DFT results

According to revPBE, ordered HfW₀.₅Mo₀.₅N₂ [C2/m, #12] has an electronic density of states near the Fermi level (within about 0.2 eV) of 0.250 states/eV per atom. At the WC level, HgMnTe₂ [P3̄m1, #164] shows an electronic density of states near the Fermi level (within about 0.2 eV) of 0.493 states/eV per atom, a ⟨vF⟩ of 3.666 10⁵ m/s, a spin polarisation near the Fermi level of -24.75 % and a largest local spin magnetic moment μ_spin of 2.590 μB. According to AM05, SrNbO2Se [P4/mmm] (at 15 GPa) (remark: doubtful) has an electronic density of states near the Fermi level (within about 0.2 eV) of 0.266 states/eV per atom. According to DFT-PBEsol, AsBiCu₅P₂Zn [Amm2, #38] has an electronic density of states near the Fermi level (within about 0.2 eV) of 0.413 states/eV per atom.